- gaseous W(CO)4(N2), name: tetracarbonyl(dinitrogen)tungsten: ωB97X-D3(BJ) largest angle subtended at W by C and N 176 °